DFT results

| Compound | Symmetry | Case | Method | Remark | Result |
|---|---|---|---|---|---|
| freestanding (-111)-oriented monoclinic HfO2 (P21/c) thin film with a thickness of 8 cation layers | - | with 4 × (O replaced by 2 F) on each face per 44 Å² cell | one-shot HSE06 on r2SCAN+rVV10 orbitals and geometries | not checked against measurements | surface energy σ (mean of both faces, relative to the crystal and free HF and H2O at 0 K) -0.90 J m-2; E_form referenced to monoclinic P21/c bulk and free molecular HF and H2O at 0 K -153.2 meV per cation; oxygen-to-fluorine substitution energy of the bare film per O replaced by 2 F (reactant HF, byproduct H2O, negative if favorable) -1.380 eV; Δ(E_vac − E_VBM) relative to the bare film (bulk VBM, mean of the two faces) 2.68 eV |
| free-standing α-Al2O3(0001) slab (corundum, R-3c) with 6 cation layers | - | indexed on a 4.8 × 4.8 × 13.0 Å cell, bare | one-shot HSE06 on r2SCAN+rVV10 orbitals and geometries | not checked against measurements | surface energy σ (mean of both faces) 1.75 J m-2; energy relative to the bulk α (corundum, R-3c) phase 354.7 meV per cation |
| NiSi | Pnma | (001)-oriented surface, outer planes as cut: Ni/Si/Si/Ni at depths of 0.0/0.6/1.5/2.1 Å, axes: 5.2 × 3.4 × 5.6 Å | optB88-vdW//rev-vdW-DF2 | not checked against measurements | surface energy σ 2.40 J m-2 |
| free-standing (110) slab of polar orthorhombic (Pca21) Hf0.5Zr0.5O2 with 8 cation layers | - | polar axis c, Hf and Zr in alternate planes, at +1.5% biaxial strain, bare | LDA on r2SCAN+rVV10 geometries | not checked against measurements | surface energy σ (mean of both faces, relative to the equally strained crystal) 1.71 J m-2; excess energy over the strain-free bulk monoclinic polymorph (P21/c) 592.2 meV per cation; total energy of the uncleaved crystal at matching strain relative to that of undeformed monoclinic bulk (space group P21/c) 87.0 meV per cation; abs(E_vac(top face) − E_vac(bottom face)) 0.00 eV |
| a free-standing (100) film of 6 cation layers cut from antipolar orthorhombic (Pbca) ZrO2 | - | indexed on a 10.1 × 5.3 × 5.1 Å cell, with 1 × (O replaced by 2 F) on each face per 27 Å² cell | LDA on r2SCAN+rVV10 geometries | not checked against measurements | surface energy σ (mean of both faces, relative to the crystal and free HF and H2O at 0 K) 0.42 J m-2; E_form referenced to monoclinic P21/c bulk and free molecular HF and H2O at 0 K 143.8 meV per cation; energy of the parent bulk crystal relative to the bulk monoclinic (P21/c) phase 26.4 meV per cation; oxygen-to-fluorine substitution energy of the bare film per O replaced by 2 F (reactant HF, byproduct H2O, negative if favorable) -2.552 eV; abs(E_vac(top face) − E_vac(bottom face)) 0.00 eV |
| free-standing (10-11) film of 6 cation layers cut from hexagonal (P-3m1) La2O3 | - | indexed on a 3.9 × 3.9 × 6.1 Å cell, bare | HSE06 on r2SCAN+rVV10 geometries | not checked against measurements | surface energy σ (mean of both faces) 1.20 J m-2; energy relative to the bulk hexagonal (P-3m1) phase 341.9 meV per cation; abs(E_vac(top face) − E_vac(bottom face)) 0.01 eV |
| a free-standing (01-12) film of 10 cation layers cut from α (corundum, R-3c) Ga2O3 | - | indexed on a 5.0 × 5.0 × 13.4 Å cell, bare | one-shot HSE06 on r2SCAN+rVV10 orbitals and geometries | not checked against measurements | surface energy σ (mean of both faces) 1.39 J m-2; energy relative to the bulk β (C2/m) phase 303.6 meV per cation; energy of the crystal that it was cut from relative to the bulk β (C2/m) phase 72.4 meV per cation |
| a free-standing (110) film of 3 cation layers cut from cubic (fluorite, Fm-3m) CeO2 | - | bare | one-shot HSE06 on r2SCAN+rVV10 orbitals and geometries | not checked against measurements | surface energy σ (mean of both faces) 1.26 J m-2; energy relative to the bulk cubic (fluorite, Fm-3m) phase 1095.6 meV per cation |
| WAl5 | P6322 | (10-12)-oriented surface, outer planes as cut: Al2/AlW/Al2/AlW at depths of 0.0/0.5/1.0/1.5 Å | r2SCAN+rVV10//rev-vdW-DF2 | not checked against measurements | surface energy σ (at mid-range chemical potentials) 2.39 J m-2 |
| unsupported 3-cation-layer slab model of the brookite TiO2 (111) surface | - | indexed on a 9.2 × 5.4 × 5.1 Å cell, bare | r2SCAN+rVV10 | not checked against measurements | surface energy σ (mean of both faces) 1.20 J m-2; abs(E_vac(top face) − E_vac(bottom face)) 0.00 eV |
| a free-standing (110) film of 5 cation layers cut from zinc blende (F-43m) ZnO | - | indexed on a 4.5 × 4.5 × 4.5 Å cell, bare | one-shot HSE06 on r2SCAN+rVV10 orbitals and geometries | not checked against measurements | surface energy σ (mean of both faces) 1.03 J m-2; energy relative to bulk wurtzite (P63mc) 399.3 meV per cation; energy of the crystal that it was cut from relative to the bulk wurtzite (P63mc) phase 22.6 meV per cation |
| free-standing rock-salt (Fm-3m) MgO(110) slab with 10 cation layers | - | 2×2 cell, with 2 × (O replaced by NH) on each face per 50 Å² cell | one-shot HSE06 on r2SCAN+rVV10 orbitals and geometries | not checked against measurements | surface energy σ (mean of both faces, relative to the crystal and free NH3 and H2O at 0 K) 3.21 J m-2; energy relative to the bulk rock salt (Fm-3m) phase and free NH3 and H2O at 0 K 497.3 meV per cation; formation energy per NH replacing one O of the pristine slab, using NH3 and producing H2O (negative if favorable) 1.243 eV |
| PtSi | Pnma | (102) surface, outer planes as cut: Si/Pt/Si2/Pt at depths of 0.0/0.1/0.4/0.7 Å, axes: 5.7 × 3.6 × 6.0 Å | r2SCAN+rVV10//rev-vdW-DF2 | not checked against measurements | surface energy σ (at mid-range chemical potentials) 1.91 J m-2 |
| Pt2Si | I4/mmm | (001)-oriented surface, outer planes as cut: Si/Pt2/Si/Pt2 at depths of 0.0/1.5/3.0/4.5 Å, axes: 4.0 × 4.0 × 6.0 Å | RPBE//rev-vdW-DF2 | not checked against measurements | surface energy σ (at mid-range chemical potentials) 1.47 J m-2 |
| (0001) slab in vacuum with 6 cation layers cleaved from bulk wurtzite GaN (space group P6_3mc) | - | 2×2 cell, with 3 × (Cl⁻ added on the positive face and H⁺ added on the negative face) per 35 Å² cell | r2SCAN+rVV10 | not checked against measurements | surface energy σ (mean of both faces, relative to the crystal and free HCl at 0 K) 0.01 J m-2; ΔE vs. bulk WZ (P63mc) + free HCl at 0 K 2.1 meV per cation; E(products) − E(reactants) per pair of charges put on the faces when the bare slab takes up HCl -5.109 eV |
| TiN | Fm-3m | (301)-oriented surface, unreconstructed, vicinal to (100) | LDA on rescaled PBEsol geometries | not checked against measurements | surface energy σ 2.28 J m-2 |
| (10-10) slab in vacuum with 8 cation layers cleaved from bulk wurtzite AlN (space group P6_3mc) | - | bare | PBEsol on r2SCAN+rVV10 geometries | not checked against measurements | surface energy σ (mean of both faces) 2.35 J m-2; energy relative to bulk wurtzite (P63mc) 283.1 meV per cation; abs(E_vac(top face) − E_vac(bottom face)) 0.00 eV |
| CoSi | P213 | (110) surface, outer planes as cut: CoSi/Co/Co/CoSi at depths of 0.0/0.7/0.9/1.6 Å | r2SCAN+rVV10//rev-vdW-DF2 | not checked against measurements | surface energy σ (at mid-range chemical potentials) 2.79 J m-2 |
| VAl3 | I4/mmm | (101)-oriented surface, outer planes as cut: Al/Al/Al/V at depths of 0.0/0.9/1.7/2.6 Å, axes: 3.8 × 3.8 × 8.3 Å | optB88-vdW//rev-vdW-DF2 | not checked against measurements | surface energy σ (at mid-range chemical potentials) 1.66 J m-2 |